Simulation summary

Crystal & Space group & Theory & Remark & Highest zone-center phonon [cm⁻¹] \\
\hline
ScNi$_{2}$BiO$_{6}$ & R3 & r²SCAN+U & without LO-TO splitting & 625 \\